- Ge3SiO8 (space group C2/m), neutral Va(Si) center, 48-atom simulation cell: r²SCAN average nearest-neighbor outward relaxation at the defect site 0.130 angstrom, largest displacement magnitude among host-lattice atoms 0.171 angstrom